Simulation summary

O on N's site in a stack of orthorhombic Hf0.5Zr0.5O2 between TiN(111) electrodes with 5.6 more O per nm², N = 6.3×10¹³ cm⁻², inside the electrode at 1.1 Å from interface 1, first shell of 6 Ti by DFT-HSE06 (remark: one site in one model; run without spin; not checked against measurements) → formation energy at the electrode's Fermi level (against O2 molecules and N2 molecules) -1.19 eV
dissociation of adsorbed SiH<sub>2</sub>F into SiHF* and H* on Si-terminated NiSi<sub>2</sub>(111) by rev-vdW-DF2 (remark: this method missed its lab check) → activation barrier from the adsorbed reactant 0.67 eV